Computed values

At the rev-vdW-DF2 level, Sb₈S₉ (space group R3̄m) shows a formation energy of -0.30 eV/atom.
At the GGA-PBEsol level, BaAgLiSe₂ (space group Cmme) shows a formation energy of -1.13 eV/atom.